We ran r²SCAN+rVV10 on FeFr₂Se₂ (space group Ibam, #72) and found that its electrons per atom (filled shells, Fe 3d) is 6.4, its band centre from the valence band top (filled shells, Fe 3d) is -3.04 eV, its electrons per atom (filled shells, Se 4p) is 5.2 and its band centre from the valence band top (filled shells, Se 4p) is -2.58 eV.
When Au₂Cu₆Zn (space group C2/m, #12) is calculated with r2SCAN, the electrons per atom (filled shells, Cu 3d) is 9.8, the band centre from the Fermi level (filled shells, Cu 3d) is -2.90 eV, the electrons per atom (filled shells, Au 5d) is 9.8, the band centre from the Fermi level (filled shells, Au 5d) is -4.88 eV, the electrons per atom (filled shells, Zn 3d) is 10 and the band centre from the Fermi level (filled shells, Zn 3d) is -7.68 eV.
When Mg₉SrZn₂ (space group I4₁/amd, #141) is calculated with r2SCAN, the electrons per atom (filled shells, Zn 3d) is 10 and the band centre from the Fermi level (filled shells, Zn 3d) is -7.46 eV.
When CoCuLa₃ (space group P-1, #2) is calculated with r2SCAN, the electrons per atom (filled shells, La 5d) is 2.3, the band centre from the Fermi level (filled shells, La 5d) is -1.54 eV, the electrons per atom (filled shells, La 4f) is 0.2, the band centre from the Fermi level (filled shells, La 4f) is -1.41 eV, the electrons per atom (filled shells, Co 3d) is 7.9 and the band centre from the Fermi level (filled shells, Co 3d) is -1.75 eV.